Calculations on RbBeSb (P-6m2) with PBEsol (remark: doubtful) yield a low-frequency dielectric constant of 10.4.

With r2SCAN+D3(BJ), we obtain for CaZn₂TeO₆ (R3) a low-frequency dielectric constant of 14.6.

Calculations on FrScTe₂ (P6₃/mmc) with SG4 (remark: doubtful) yield a low-frequency dielectric constant of 16.8.

With PBEsol, we obtain for KBrF2 (R-3m) a low-frequency dielectric constant of 5.3.

Calculations on BaCa₂Zn₃O₃S₃ (R3) with PBEsol yield a low-frequency dielectric constant of 11.5.

Calculations on TiO₂(B) (C2/m) (uniaxial strain ε = +1.5% along [001]) with r2SCAN yield a low-frequency dielectric constant of 29.2. Experimentally, unstrained TiO2 (rutile, P42/mnm) has a static permittivity of 100 (static).

With PBEsol, we obtain for MgY₂GeN₄ (I-42m) a low-frequency dielectric constant of 12.2.

Calculations on Li₄Zr₂Se₃S₃ (Cm) with r2SCAN yield a low-frequency dielectric constant of 16.5.

Calculations on K2TlInBr4 (P2/m) with PBEsol yield a low-frequency dielectric constant of 12.0.

Calculations on reidite-type HfSiO₄ ((110)-plane biaxial strain: -2.4%) with r2SCAN yield a low-frequency dielectric constant of 13.7. In the lab, unstrained HfSiO4 (amorphous) shows a static permittivity of 11.

With PBEsol, we obtain for KAuCl₂ (C2/m) a low-frequency dielectric constant of 3.8.

Calculations on CsZnAs (C2/m) (at 2 gigapascals) with PBEsol (remark: doubtful) yield a low-frequency dielectric constant of 11.5.